r2SCAN with HSE06 band edges run on tetragonal BaTiO3, La replacing Ti (La_Ti) (remark: further charges may be stable; By its imaginary polar vibration the perfect crystal would distort at 0 K, and these numbers are for the undistorted form) finished: zero phonon line (electron capture at charge 0) = 2.90 eV, relaxation energy (electron capture at charge 0) = 1.08 eV, mean phonon energy (electron capture at charge 0) = 56 meV, lower bound on the Huang Rhys factor (electron capture at charge 0) = 19.4, classical barrier to nonradiative capture (electron capture at charge 0) = 0.76 eV, emission peak if radiative (electron capture at charge 0) = 1.82 eV
r2SCAN with HSE06 band edges run on CaV2O6 [C2/m], N on O's site, site 4i at 0.25 0 0.4 (remark: further charges may be stable) finished: zero phonon line (hole capture at charge -1) = 2.28 eV, relaxation energy (hole capture at charge -1) = 0.86 eV, mean phonon energy (hole capture at charge -1) = 65 meV, lower bound on the Huang Rhys factor (hole capture at charge -1) = 13.2, classical barrier to nonradiative capture (hole capture at charge -1) = 0.60 eV, emission peak if radiative (hole capture at charge -1) = 1.43 eV
r2SCAN with HSE06 band edges run on monoclinic HfMo2O8 [C2/c], Nb replacing Hf (Nb_Hf) (remark: further charges may be stable) finished: zero phonon line (hole capture at charge 0) = 3.54 eV, relaxation energy (hole capture at charge 0) = 0.78 eV, mean phonon energy (hole capture at charge 0) = 75 meV, lower bound on the Huang Rhys factor (hole capture at charge 0) = 10.4, classical barrier to nonradiative capture (hole capture at charge 0) = 2.42 eV, emission peak if radiative (hole capture at charge 0) = 2.75 eV
r2SCAN with HSE06 band edges run on BaZnF4 [Cmc2_1], Ba vacancy (V_Ba) (remark: further charges may be stable) finished: zero phonon line (electron capture at charge -1) = 4.90 eV, relaxation energy (electron capture at charge -1) = 1.71 eV, mean phonon energy (electron capture at charge -1) = 60 meV, lower bound on the Huang Rhys factor (electron capture at charge -1) = 28.4, classical barrier to nonradiative capture (electron capture at charge -1) = 1.49 eV, emission peak if radiative (electron capture at charge -1) = 3.19 eV